{"compound": "tetragonal WSrO4(001) slab", "system": "slab thickness = 5.9 Å", "method": "DFT (PBEsol)", "ionization potential (IP) [eV]": 7.05}
{"compound": "GaIn5S6", "system": "Ge substituting for In (Ge(In)) (site 2 of 3) in a sheet, 1 out of 15", "method": "DFT (PBEsol)", "length of lattice vector a [Å]": 6.585, "height difference Δz between the highest and lowest atoms [Å]": 5.077, "mean dopant-site bond length (CN = 4) [Å]": 2.460, "change in the in-plane area per atom [%]": 0.195}